Computed values

According to DFT-r2SCAN, Os on Al's site in wurtzite AlN (P63mc) (net spin 1 μB at charge 0 and 2 μB at charge -1) (remark: this method missed its lab check) has an acceptor ionization energy (0/-) of 3.36 eV and an Ec − ε(0/-) of 1.55 eV. At the DFT-r2SCAN level, Ga on Nb's site in amorphous NbN (mean over sites) (remark: a learned potential made the glass) shows a Bader charge of Ga of 0.67 e, a V_Bader(Ga) of 12.6 Å3, a magnetic moment per Ga atom of 0 μ_B and a nearest-neighbour distance from Ga of 2.05 Å. According to RPBE//rev-vdW-DF2, the SiCl4* → SiCl3* + Cl* step on Si-terminated CoSi2(111) at an N,N'-diisopropylacetamidinate (iPr-amd) precoverage of 1.3 nm⁻² (1.49 nm² cell, iPr-amd: N,N'-diisopropylacetamidinate) (remark: the saddle is mainly another motion than the bond's breaking; the clean surface's cell may differ in width) has a coverage-induced shift of the transition-state energy from its clean-surface value, both relative to the gas phase of 0.84 eV. According to rev-vdW-DF2, the surface reaction between WF6* and Si(CH3)3* giving WF5* and SiF(CH3)3* on tungsten (110) (remark: this method puts whole depositions too far uphill; an adsorbed state has a lower form, perhaps behind a barrier) has a ΔE_rxn (species adsorbed separately) of -1.50 eV. At the PBEsol on HSE06 geometries level, a substitutional Hf impurity at the Ga site neighboring a substitutional Li impurity at the Ga site in monoclinic Ga2O3 (charge +1, spin 1, on the Ga site with 4 O at a mean 1.84 Å and the Ga site with 6 O at a mean 2.00 Å, about C1 symmetry, nucleus: Hf with 6 O at 2.02 to 2.15 Å, part of the defect, 4.85 Å from the atom with the most spin) shows a spin-up minus spin-down electron count in the atom's Voronoi cell of 0.000 electrons. According to PBEsol on r2SCAN geometries, substitutional indium on an tantalum site in a-TaC (arithmetic mean over sites) (remark: not checked against measurements; a learned potential made the glass; some hops differ from the host atom's; sites were chosen for an easy hop of the host's atom) has a binding energy with an adjacent tantalum vacancy, positive when binding is favorable of 0.70 eV. According to DFT-HSE06, I on Sb's site in zinc-blende InSb (F-43m) has a nearest-neighbor I-In distance (charge state +2) of 3.11 Å and an off-centre displacement of the I atom at charge +2 of 0.05 Å. According to LAK on r2SCAN geometries, a Ga atom (bonded to 5 O at 1.89 to 1.97 Å) in amorphous gallium zinc oxide with an atomic Ga:Zn ratio of 5:1 (quenched structure 3, no defects) (remark: such values missed their lab check; a learned potential made the glass) has a quadrupole interaction constant C_Q of the ⁷¹Ga nucleus of 17.7 MHz. According to DFT-r2SCAN, a Zn atom (bonded to 3 O and 1 H; to 4 O without the defect; 1.73 Å from the defect) at an O vacancy with one H 3.9 Å away (charge -1; as H on metal; the missing O was bonded to 1 In and 3 Zn; the metals nearest to the vacant site are In at 1.7 Å, Zn at 1.8 Å, In at 2.4 Å, In at 2.5 Å and Zn at 3.2 Å) in amorphous indium zinc oxide with an atomic In:Zn ratio of 1:2 (remark: not checked against measurements; a learned potential made the glass; it may ionize in a larger cell; metals trap two of the electrons, and in HSE06 such forms are almost never as stable as charge +1; includes a lasting rearrangement of the glass; without the cell's charged background, about 0.2 eV higher per unit of positive charge; with the core hole its sign may differ) has an initial-state Zn 1s core-level binding energy shift relative to the Zn average in the defect-free film of 0.76 eV and an initial-state Zn 1s core-level binding energy shift relative to the same atom in the defect-free structure of 0.49 eV. According to DFT-HSE06, a substitutional Y impurity at the Hf site neighboring a substitutional Y impurity at the Hf site in m-HfO2 (charge -1, spin 1/2, about C1 symmetry, nucleus: Hf with 7 O at 2.04 to 2.26 Å, 3.89 Å from the atom with the most spin) (remark: a lower, rearranged state exists; the isotropic part lacks core polarization) has a ¹⁷⁷Hf A-tensor eigenvalue of smallest magnitude of -2.78 MHz, a ¹⁷⁷Hf HFC principal value Aii (second largest in magnitude) of -2.85 MHz and a principal component of A(¹⁷⁷Hf) with the largest absolute value of -2.98 MHz. According to DFT-r2SCAN, an O atom (bonded to 2 In and 2 Ga; 3.06 Å from the defect) at interstitial H (charge +1; as a hydroxyl; nearest metals Ga at 2.5 Å, Ga at 2.5 Å, Zn at 2.9 Å, In at 3.0 Å and In at 3.9 Å) in amorphous In-Ga-Zn oxide (In:Ga:Zn = 1:2:1) (remark: such values missed their lab check; a learned potential made the glass) has a NQCC C_Q for ¹⁷O of -2.86 MHz and a quadrupolar asymmetry parameter ηQ of 0.63. According to DFT-r2SCAN, a substitutional Ir impurity at the Zn site in ordered Mg0.5Zn0.5O (Pmc21) (ordered alloy) has a nearest-neighbor Ir-O distance (charge state +3) of 1.86 Å, an off-centre displacement of the Ir atom at charge +3 of 0.32 Å, a nearest-neighbor Ir-O distance (charge state +2) of 1.96 Å, an off-centre displacement of the Ir atom at charge +2 of 0.34 Å, a nearest-neighbor Ir-O distance (charge state +1) of 2.06 Å and an off-centre displacement of the Ir atom at charge +1 of 0.28 Å.